{"compound": "Tl3ZrBr7", "space_group": "Cm", "method": "r2SCAN+rVV10", "⟨q_Bader⟩(Tl) [e]": 0.70, "⟨q_Bader⟩(Zr) [e]": 2.27, "⟨q_Bader⟩(Br) [e]": -0.63}
{"compound": "trigonal Pb4AtBr7", "space_group": "P3m1", "method": "r2SCAN+rVV10", "⟨q_Bader⟩(Pb) [e]": 1.15, "⟨q_Bader⟩(At) [e]": -0.41, "⟨q_Bader⟩(Br) [e]": -0.60}
{"compound": "cubic perovskite NiAgF3", "space_group": "Pm-3m", "method": "r2SCAN+U", "⟨q_Bader⟩(Ag) [e]": 0.82, "⟨q_Bader⟩(Ni) [e]": 1.50, "⟨q_Bader⟩(F) [e]": -0.77}
{"compound": "monoclinic NiLiNa3SeO6", "space_group": "C2", "method": "r2SCAN+U", "⟨q_Bader⟩(Na) [e]": 0.86, "⟨q_Bader⟩(Li) [e]": 0.90, "⟨q_Bader⟩(Ni) [e]": 1.29, "⟨q_Bader⟩(Se) [e]": 2.79, "⟨q_Bader⟩(O) [e]": -1.26}